compound & system & functional & remark & E(TS) − E(adsorbed reactants) [eV] & TS energy relative to isolated reactants [eV] & activation energy of the reverse reaction starting from the adsorbed products [eV] & overall energy barrier (largest increase from any state to a subsequent one, including desorption) [eV] \\
\hline
geminal-silanol-terminated α-quartz SiO₂(0001) (9.7 OH nm⁻²) & etch step (*O)SiF3 + HF(g) + MeOH(g) → *OH + CH3OH(g) + SiF4(g) (HF breaking the last Si-O back bond, with MeOH as the proton's relay; once the site has reacted with 1 HF), A_cell = 1.44 nm² & rev-vdW-DF2//r²SCAN+rVV10 & r2SCAN+rVV10 missed its lab check on barriers & 1.21 & -0.13 & 0.71 & 1.21 \\